Mg2SnSiN4 in Pc by MACE-MPA-0 (machine-learned potential) -> G_VRH 70.63 GPa, polycrystalline Young's modulus (Hill) 181.1 GPa, Poisson's ratio νH in the Hill approximation 0.282, isotropic aggregate VP 7.506 km s⁻¹, transverse wave speed cT in a polycrystalline solid 4.134 km s⁻¹, elastic Debye temperature θD 589.0 K
Sn2GeSiO8 in Cmmm, -0.75% [010] uniaxial strain by SevenNet-l3i5+D3(BJ) (machine-learned potential) -> volume 10.4 A^3/atom
Hf3ZrO8 in Amm2, +3.38% shear, axes [010] and [100] by DFT-PBEsol (remark: doubtful) -> hole eff. mass (directional harmonic avg.) 1.182 mₑ
MoS2, 2D sheet, +0.75% uniaxial strain along the shortest lattice vector by PET-OMat-S (machine-learned potential) -> E_strain 0.576 meV atom⁻¹, uniaxial membrane stress (negative in compression) 0.836 N/m
Na2SeO in P31m by SevenNet-0 (machine-learned potential) (remark: without LO-TO splitting) -> maximum zone-center phonon frequency (no LO-TO splitting) 594 cm⁻¹
Ti4C3 in R3m by MEAM (force field) (remark: doubtful: it relaxed to a cell whose proportions differ from the given one's by over 8%) -> volume 12.0 A^3/atom
PbZnI4 in P3m1 by PBEsol+D3 -> theoretical Eg^dir 2.161 eV
CdHg5Te6 in C2 by DFT (LDA) -> lowest ω_opt(Γ) (< 0 if imaginary) 22.74 cm⁻¹